compound  system  theory  remark  isotropic ¹¹B hyperfine coupling constant [MHz]  dipolar hyperfine coupling T of ¹¹B (A∥ = a_iso + 2T) [MHz]
zinc-blende boron nitride  Co-for-B substitution, charge 0, spin 1, about Cs symmetry, nucleus: B with 4 N at 1.55 to 1.58 Å, 2.58 Å from the atom with the most spin, mean of 2 alike  HSE06  in a test radical the isotropic part was over 25% off the all-electron value  0.62  1.29